Simulation summary

| crystal | system | method | remark | E_ads of both molecules together before reaction (negative if bound) [eV] | net reaction energy including product desorption, relative to the separated reactants [eV] | minimum ΔE_rxn over the sites sampled (separated reactants → separated products) [eV] | ΔE_rxn (separated reactants → adsorbed products, before desorption) [eV] | energy to desorb both gaseous products [eV] |
|---|---|---|---|---|---|---|---|---|
| OH-terminated α-cristobalite SiO2(101) (4.9 single silanols/nm²) | etch step (*O)Si(OH)3 + H2O(g) + H2O(g) → *OH + H2O(g) + Si(OH)4(g) (H2O breaking the last Si-O back bond, with a second H2O as the proton's relay; once the site has reacted with 2 H2O), 1.63 nm² cell | r²SCAN+rVV10 | not checked against measurements | -1.53 | 0.74 | 0.66 | -1.18 | 1.92 |